Simulation summary

MgFeRhPt (F-43m), (110) surface, 8.6 Å film | GGA-PBEsol | surface energy per unit area 1.70 J/m2
cubic potassium tantalate, Pb replacing K, 1 of 8 replaced | r2SCAN meta-GGA | calculated maximum gap around the Fermi energy 2.753 eV | calculated HOMO-LUMO gap 0.000 eV; vs lab value: KTaO3 (Pm-3m): band gap = 3.6 eV (n-type)